Calculated properties

Crystal & Symmetry & Case & Method & Remark & Result \\
\hline
NaAuGe & Imm2 & r2SCAN-optimized geometry with lattice parameters a < b < c & r2SCAN + Boltzmann transport with a constant relaxation time & this method missed its lab check on Hall coefficients for a constant mean free path; so anisotropic that a polycrystal's value can lie far from the mean & ordinary R$_{H}$ at 295 K (H ∥ a, low-field limit, negative if electron-like) 3.80 ×10⁻¹⁰ m³/C; ordinary Hall effect (OHE) coefficient in a weak b-axis magnetic field at 295 K (negative for electrons) 1.92 ×10⁻¹⁰ m³/C; ordinary part of the weak-field Hall coefficient at 295 K for H//c (R$_{H}$ < 0 if electron-like) 3.96 ×10⁻¹⁰ m³/C; orientationally averaged weak-field ordinary Hall coefficient at 295 K 3.23 ×10⁻¹⁰ m³/C \\
gas-phase reaction VCl3Br → VCl3 + Br & - & - & r2SCAN-D4//PBE0-D3(BJ) & - & BDE_298 274.4 kJ/mol \\
amorphous SiO2 with 4.1 OH per nm² & - & RuO4 adsorbed on a full inhibitor layer of pivalic acid (bound by tBuCOOH + OH* → C5H9O2* + H2O; 2.8 per nm²), 1.45 nm² cell, gas at 10 Pa & transition-state theory on optB88-vdW//r2SCAN+rVV10 & not checked against measurements; one patch of a glass that a learned potential made; the slab has a lower form; with estimated vibrations & log10 θ$_{mol}$,eq (fractional, non-reactive) at 250 °C -5.7 \\
ligand-exchange pathway from HfF$_{4}$ + SiH$_{2}$Cl$_{2}$ to HfHF$_{3}$ + SiHCl$_{2}$F in the gas phase & - & - & transition-state theory with Eckart tunneling on ωB97M-V//ωB97X-D3(BJ) & not checked against measurements & log₁₀ of the second-order rate constant (cm³ molecule⁻¹ s⁻¹) in the infinite-pressure limit at 100 °C -24.0; log₁₀ of the second-order rate constant (cm³ molecule⁻¹ s⁻¹) in the infinite-pressure limit at 200 °C -22.0; log₁₀ of the second-order rate constant (cm³ molecule⁻¹ s⁻¹) in the infinite-pressure limit at 300 °C -20.7; log₁₀ of the second-order rate constant (cm³ molecule⁻¹ s⁻¹) in the infinite-pressure limit at 400 °C -19.8 \\
a free-standing (001) film of 2 cation layers cut from polar orthorhombic (Pca21) ZrO2 & - & polar axis c, with 2 H2O taken up on each face and 1 × (H⁺ taken off on the positive face and H⁺ added on the negative face) per 27 Å² cell & PBEsol on r2SCAN+rVV10 geometries & not checked against measurements & surface energy (mean of both faces, relative to the crystal and free H2O at 0 K) -0.27 J/m²; energy with respect to the bulk monoclinic (P21/c) phase and isolated H$_{2}$O at 0 K -173.4 meV per cation; energy of the parent bulk crystal relative to the bulk monoclinic (P21/c) phase 52.3 meV per cation \\
Si0.5Ge0.5(100)-(2×1), with one H on each dimer atom & - & C atom (in C2H2F3O2; bonded to H, 2 O and C) of reacted CF3COOH (turned into C2H2F3O2 (with H from the slab, on Si)), coverage 0.82 per nm² & r2SCAN on r2SCAN+rVV10 geometries & one random arrangement of the alloy; other products may be lower & Bader atomic charge q(C) in the electronic ground state 1.18 e; Bader charge of C with the core hole (hole charge included) 0.02 e; ΔN$_{Bader}$ of the adsorbate (core-hole state minus ground state, overestimates charge transfer) 0.18 \\
dissociation of adsorbed AlH(CH$_{3}$)$_{2}$Br into adsorbed AlH(CH$_{3}$)$_{2}$ and an adsorbed Br atom on Al-terminated γ-TiAl(110) & - & - & optB88-vdW//rev-vdW-DF2 & this method puts whole depositions too far uphill; a bond is so stretched that an adsorbate may be little more than its pieces & energy change of the surface reaction, each species adsorbed on its own 0.04 eV \\
TaP & I41md & free-standing 0.77 nm diameter [110] nanowire, 14 atoms per repeat, as Ta7P7 & RPBE on rescaled r2SCAN geometries & partly reconstructed from the ideal cut & Fermi-level DOS per atom 0.554 states/(eV atom) \\